Q: What does PBEsol on HSE06 geometries give for a manganese–zinc defect pair (Mn(Ga)–Zn(Ga)) in wurtzite gallium mononitride (space group P63mc) (charge 0, spin 3/2, about Cs symmetry, nucleus: Mn with 4 N at 1.81 to 1.94 Å, part of the defect and with the most spin) (remark: not checked against measurements)?
A: The quadrupole coupling eQVzz/h of ⁵⁵Mn is 66.2 MHz.

Q: What does PBEsol on HSE06 geometries give for Mn on Hf's site in HfSiO4 (space group I41/amd) (charge +1, spin 2, about Cs symmetry, nucleus: Mn with 6 O at 1.89 to 2.10 Å, part of the defect and with the most spin) (remark: not checked against measurements; the ground state is unsure)?
A: The quadrupole coupling eQVzz/h of ⁵⁵Mn is -32.4 MHz.